Computed values

Ti-Co-Pd compound Ti4CoPd (P4/mmm, #123) by GGA-PBEsol (remark: without LO-TO splitting) -> ω_max(Γ) 327 cm⁻¹
ordered MgRh2Sn0.5Ge0.5 (P4/mmm, #123), neutral oxygen interstitial (O_i), 32-atom supercell by GGA-PBEsol -> density of electronic states g(E) within roughly 0.4 eV on either side of the Fermi level 0.320 states/eV per atom
Be2HgZnTe4 (P3m1) by r²SCAN -> lattice parameter a 4.212 angstrom, c-axis length 14.13 angstrom
actinium gallium fluoride (AcGaF6) (R-3m, #166) by r²SCAN -> volume per atom 12.8 A^3/atom
manganese copper telluride (MnCu3Te4) (P-43m, #215) by MACE-MPA-0 (machine-learned potential) -> isotropic shear modulus μ (Hill approximation) 13.16 GPa, Young's modulus (Voigt–Reuss–Hill average) 33.12 GPa, single-crystal elastic constant C11 37.84 GPa, single-crystal elastic constant C12 15.33 GPa, single-crystal elastic constant C44 14.61 GPa, polycrystalline Poisson's ratio ν (Hill average) 0.258
NiZn2Al6 (P-62m), (10-10) surface, 6.0 Å film by PBEsol+DMFT -> maximum PM-phase persistent d-shell moment 0.043 μ_B, largest instantaneous d-shell magnetic moment 0.929 μ_B, quasiparticle mass enhancement 1/Z 1.015
Sc-Ru-Co compound Sc4Ru3Co (I4/mmm, #139) by r²SCAN -> lattice parameter a 4.489 angstrom, c-axis length 12.67 angstrom
La-Ir-In compound La2IrIn8 (P4/mmm, #123), neutral native indium interstitial (In_i), pure-element reservoirs, 33-atom supercell by HSE (remark: doubtful: it includes the strain energy of another functional's geometry) -> ΔEf 0.99 eV
rubidium magnesium manganese fluoride (Rb2MgMnF6) (P4/mmm, #123) by DD-r²SCANH (remark: not the ground state) -> calculated max. energy gap near EF 8.506 eV, calculated occupied-unoccupied gap 8.506 eV, largest single-site spin moment (m_max) 4.692 μ_B
palladium sulfide (Pd3S2) (R32, #155), (10-11) slab, film 13.1 angstroms in thickness by GGA-PBEsol -> surface energy 0.68 J m⁻²
Y5HfN6 (C2/m) by r²SCAN -> formation energy -1.99 eV atom⁻¹
Sc2SeSTe (Cm) by r²SCAN+rVV10 -> direction-averaged hole mass mh (harmonic mean) 0.507 mₑ, ΔE_mix vs. R3m Sc2Se2Te and R3m Sc2S2Te 6.914 meV/atom
Hf-Zn-Ga compound Hf4ZnGa (P4/mcc, #124), silicon-for-gallium substitution (Si_Ga), on 1 of 4 sublattice sites by r²SCAN+SOC (remark: doubtful: it includes the strain energy of another functional's geometry) -> substitutional energy -0.96 eV
Ca2AuCuP2 (P-6m2), neutral P vacancy (next to 3 Cu), 24-atom cell, from the pure elements by OFR2 (remark: doubtful: it includes the strain energy of another functional's geometry) -> ΔEf 3.81 eV
V-Cr-Ga compound V6CrGa (Pm-3, #200) by r²SCAN -> formation energy -0.10 eV atom⁻¹
Y4BiTe2S (Imma, #74) by GGA-PBEsol -> volume per atom 26.9 A^3/atom
Ni-Cu-Al compound NiCu5Al6 (Cmmm, #65), (0 1 0) slab, film 18.5 angstroms in thickness by GGA-PBEsol -> surface energy 1.01 J m⁻²
ScCuOS (P4/nmm), (100) surface, 12.6 Å film by GGA-PBEsol -> IP 4.38 eV
SrBi2O6 (P-31m), Ru substituting for Bi, 1 in 6 by r²SCAN -> substitutional energy -0.68 eV
ordered W0.5Mo0.5S1.25Se0.75 (Cm, #8), antimony-for-sulfur substitution (Sb_S) (site 5 of 5), 20% Sb-doped by mTASK -> calculated max. energy gap near EF 0.600 eV, calculated occupied-unoccupied gap 0.000 eV
(1 0 0)-oriented Fr2WOCl5 surface (I4mm, #107), film 7.1 angstroms in thickness by r²SCAN -> surface energy 0.11 J m⁻²
(1 0 1)-oriented LaIrSbO surface (P4/nmm, #129), film 7.6 angstroms in thickness by r²SCAN+D3(BJ)-ATM -> work function Φ 3.70 eV
dimolybdenum carbide (Mo2C) (R-3m, #166), (11-20) slab, film 10.4 angstroms in thickness by BEEF-vdW -> work function Φ 4.28 eV [lab value: Mo2C (phase not stated): work function = 4.74 eV]
Y-Pd-Ga-Sn compound Y2Pd4GaSn3 (P-4m2, #115), neutral palladium vacancy defect (Vac_Pd) (site 3 of 3), pure-element reservoirs, 30-atom supercell by GGA-PBEsol -> ΔEf 1.03 eV
Mg2PtGaO6 (R3), Cd substituting for Ga, 1 in 4 by OFR2 (remark: doubtful: it includes the strain energy of another functional's geometry) -> substitutional energy 3.31 eV
Rb2ZrBr6 (I4/m) by CAM-B3LYP -> calculated max. energy gap near EF 6.867 eV, calculated occupied-unoccupied gap 6.867 eV
Mo2Se3Te (Pm) by DFT-LDA -> density of electronic states g(E) within roughly 0.2 eV on either side of the Fermi level 0.266 states/eV per atom
yttrium indium phosphide (Y2InP) (R-3m, #166), (11-20) slab, film 5.8 angstroms in thickness by WC -> density of electronic states g(E) within roughly 0.2 eV on either side of the Fermi level 0.894 states/eV per atom
Y-Cu-Pd-Ga compound Y3Cu2Pd2Ga4 (Cm, #8) by r²SCAN -> crystallographic density Dx 7.258 g/cc, mean nearest-neighbour distance 2.658 angstrom, lattice parameter a 15.71 angstrom, b-axis length 4.151 angstrom, c-axis length 6.875 angstrom, lattice parameter β (conventional cell) 115.3 °
V-Ni-Ga compound V4NiGa (Cmmm, #65), (0 1 0) slab, film 6.2 angstroms in thickness by HSE -> density of electronic states g(E) within roughly 0.2 eV on either side of the Fermi level 0.996 states/eV per atom
samarium cobalt antimonide (SmCoSb2) (P4/nmm, #129), neutral cobalt vacancy defect (Vac_Co), pure-element reservoirs, 32-atom supercell by GGA-PBEsol -> ΔEf -0.09 eV
Zr2Ti2GeSi (P4mm), neutral Ar interstitial, 24-atom cell by LAK -> density of electronic states g(E) within roughly 0.4 eV on either side of the Fermi level 0.642 states/eV per atom